{"compound": "Nb4N3", "space_group": "I4/mmm, #139", "system": "In diffusing by the vacancy mechanism, on Nb's site, paired with a vacancy of Nb", "method": "RPBE on r2SCAN geometries", "remark": "not checked against measurements; the host rearranges differently round the pair and the lone vacancy", "vacancy–solute binding energy, positive for attraction [eV]": 0.69}
{"compound": "Ni2Al3", "space_group": "P-3m1, #164", "system": "Cd diffusing by the vacancy mechanism, on Al's site, paired with a vacancy of Al", "method": "r²SCAN", "remark": "not checked against measurements; the host rearranges differently round the pair and the lone vacancy; in the lowest pair an atom of Ni has filled the Al vacancy and left its own site empty", "vacancy–solute binding energy, positive for attraction [eV]": 0.35}
{"compound": "RhSi", "space_group": "Pnma", "system": "Sc migration by the vacancy mechanism, on Rh's site, paired with a vacancy of Rh, axes b < a < c", "method": "r²SCAN", "remark": "not checked against measurements", "vacancy–solute binding energy, positive for attraction [eV]": 0.48}
{"compound": "Ti2N (dititanium nitride)", "space_group": "P4_2/mnm, #136", "system": "Fe diffusing by the vacancy mechanism, on Ti's site, paired with a vacancy of Ti", "method": "RPBE on r2SCAN geometries", "remark": "not checked against measurements", "vacancy–solute binding energy, positive for attraction [eV]": 0.40}
{"compound": "RhAl", "space_group": "Pm-3m", "system": "Ru migration by the vacancy mechanism, starting from Ru on Al's site and a vacancy of Al, whose lowest pair has Ru moved to Rh's site", "method": "PBEsol on r2SCAN geometries", "remark": "not checked against measurements; the host rearranges differently round the pair and the lone vacancy", "vacancy–solute binding energy, positive for attraction [eV]": 0.44}
{"compound": "MoC (molybdenum monocarbide)", "space_group": "P-6m2, #187", "system": "Bi diffusing by the vacancy mechanism, on C's site, paired with a vacancy of C", "method": "optB86b-vdW on r2SCAN geometries", "remark": "not checked against measurements", "vacancy–solute binding energy, positive for attraction [eV]": 0.41}
{"compound": "TaN (tantalum nitride)", "space_group": "P-6m2, #187", "system": "Au diffusing by the vacancy mechanism, on N's site, paired with a vacancy of N", "method": "RPBE on r2SCAN geometries", "remark": "not checked against measurements; may not be converged with the cell's size; the host rearranges differently round the pair and the lone vacancy", "vacancy–solute binding energy, positive for attraction [eV]": 1.11}
{"compound": "ZrC (zirconium carbide)", "space_group": "Fm-3m, #225", "system": "Cd diffusing by the vacancy mechanism, on Zr's site, paired with a vacancy of Zr", "method": "RPBE on r2SCAN geometries", "remark": "not checked against measurements", "vacancy–solute binding energy, positive for attraction [eV]": 3.25}